Calculated properties

InGaN2 [Cm], (010) surface, 6.7 Å film by r²SCAN+D3(BJ) => electron affinity 4.5 eV
BNbO4 [I41/amd], (110) surface, 6.7 Å film by SevenNet-0 (machine-learned potential) => surface energy 1.2 J/m²
Pb4Si4C5Ge3 [Pm] by MACE-MPA-0 (machine-learned potential) => volume 18 Å³ per atom
AlInO₃ [P6₃/mmc, #194] by r2SCAN meta-GGA => calculated smallest direct gap 3.354 eV